Relaxed structures from a DFT study of an ordered monolayer of the phosphonic acid C12H24F3O3P (R-PO(OH)2 → RPO3H* + H*, R = 12,12,12-trifluorododecyl, H* on a surface anion) on bare Cu2O(111)

They can include metastable forms, forms that only their symmetry keeps from distorting, and reference structures, such as a clean host or a free molecule. Many lattices were held, and may come from another functional. Learned potentials proposed many of the starting structures, and made any amorphous part.

A slab (24 C, 48 Cu, 6 F, 48 H, 30 O and 2 P atoms), relaxed in rev-vdW-DF2 with the first 36 atoms held:
158
Lattice="-2.9912 15.5427 0 -5.9824 0 0 0 0 48" pbc="T T F"
O -2.482 1.739 1
O -5.474 6.92 1
O -2.482 12.101 1
Cu -1.04 2.603 1.627
Cu -4.031 7.784 1.627
Cu -7.022 12.965 1.627
Cu -2.604 0.077 1.687
Cu -3.858 2.662 1.716
Cu -5.595 5.258 1.687
Cu -6.849 7.843 1.716
Cu -2.604 10.439 1.687
Cu -3.858 13.024 1.716
O -5.477 3.472 2.111
O -2.486 8.653 2.111
O -5.477 13.834 2.111
Cu -2.011 4.684 2.224
Cu -5.002 9.865 2.224
Cu -7.993 15.046 2.224
O -0.15 0.395 3.472
O -3.141 5.576 3.472
O -6.132 10.757 3.472
Cu -5.933 3.676 3.914
Cu -2.941 8.857 3.914
Cu -5.933 14.038 3.914
Cu -4.649 1.229 4.211
Cu -1.657 1.218 4.158
Cu -4.649 6.399 4.158
Cu -1.658 6.41 4.211
Cu -7.64 11.579 4.158
Cu -4.649 11.591 4.211
Cu -3.211 3.872 4.253
Cu -6.202 9.053 4.253
Cu -3.211 14.234 4.253
O -3.14 2.11 4.836
O -6.132 7.291 4.836
O -3.14 12.472 4.836
O -6.276 3.811 5.72
O -3.211 9.018 5.766
O -6.232 14.253 5.76
Cu -4.787 4.675 6.492
Cu -3.21 7.315 6.536
Cu -7.707 9.892 6.492
Cu -4.683 9.908 6.486
Cu -6.206 12.542 6.489
Cu -7.71 15.092 6.533
Cu -6.288 2.132 6.581
Cu -1.751 4.651 6.563
Cu -4.747 15.063 6.559
Cu -3.229 2.144 6.684
Cu -6.172 7.22 6.706
Cu -3.154 12.577 6.699
O -6.196 10.8 7.111
O -0.247 0.376 7.246
O -3.277 5.559 7.17
O -3.333 2.245 8.511
O -3.189 12.622 8.542
Cu -5.052 3.112 8.622
Cu -6.241 5.185 8.631
O -6.2 7.114 8.57
Cu -1.528 3.087 8.8
Cu -3.326 0.433 8.913
Cu -1.753 8.118 8.896
Cu -6.13 10.546 8.935
Cu -3.245 10.781 8.901
Cu -3.288 5.347 9.009
Cu -4.664 8.106 8.95
Cu -0.204 0.669 9.081
Cu -4.708 13.54 9.088
Cu -7.62 13.406 9.379
O -3.202 9.046 9.538
O -6.118 14.416 9.865
O -6.112 10.272 10.742
O -0.233 0.902 10.916
O -1.883 2.867 10.879
O -3.118 5.08 10.876
H -2.678 4.157 11.034
O -7.908 12.111 11.025
H -2.769 9.433 11.251
H -5.763 15.47 11.298
H -3.948 5.124 11.389
P -1.374 1.632 11.648
P -7.203 10.911 11.645
O -2.554 0.624 11.996
O -2.287 9.788 12.058
H -4.611 12.034 12.101
H -4.831 2.786 12.41
H -6.036 4.094 12.472
H -5.717 13.302 12.655
C -5.249 12.344 12.948
C -5.623 3.237 13.04
H -2.686 13.418 13.124
C -0.751 2.195 13.241
C -6.347 11.294 13.181
H -3.18 4.365 13.365
H -4.384 5.66 13.545
H -5.908 10.347 13.543
H -3.845 14.596 13.739
H -0.372 1.315 13.785
H -1.596 2.607 13.822
H -7.08 11.633 13.933
C -3.324 13.654 13.997
C -3.922 4.794 14.066
H -1.445 5.97 14.157
C -4.366 12.548 14.18
C -5 3.745 14.342
H -6.675 14.647 14.277
H -3.852 11.595 14.413
H -2.618 7.246 14.488
H -4.809 0.342 14.824
H -4.556 2.896 14.896
C -2.122 6.365 14.941
H -5.782 4.171 14.998
H -5.56 7.533 15.052
H -4.999 12.779 15.06
C -7.354 14.912 15.11
C -8.449 13.856 15.247
C -3.168 5.304 15.291
H -1.748 0.29 15.474
H -6.749 8.782 15.454
H -7.981 12.894 15.528
H -2.672 4.451 15.793
H -2.89 1.557 15.941
C -6.243 7.883 15.852
H -3.882 5.712 16.03
H -3.755 9.138 16.025
H -3.122 14.118 16.1
C -7.281 6.8 16.151
C -2.448 0.597 16.272
C -6.547 15.095 16.396
H -6.773 5.916 16.583
H -4.971 10.308 16.573
H -5.902 1.714 16.661
H -6.107 14.124 16.697
H -1.984 7.165 16.941
C -4.431 9.391 16.862
F -7.803 10.724 16.935
H -1.164 2.883 17.145
C -5.429 8.255 17.092
H -7.232 15.382 17.219
C -0.651 1.955 17.453
H -4.892 7.359 17.457
C -1.675 0.825 17.57
F -3.953 3.132 17.732
H -6.121 8.547 17.905
F -3.339 12.013 17.868
H -4.156 15.432 17.867
C -2.671 10.827 18.01
C -3.604 9.653 18.124
H -2.386 1.063 18.383
F -5.493 4.534 18.427
H -2.989 8.773 18.378
C -4.904 3.327 18.705
C -5.896 2.198 18.772
H -4.261 9.855 18.986
H -5.34 1.298 19.083
F -7.853 10.959 19.117
H -0.624 2.443 19.578
F -4.221 3.485 19.882
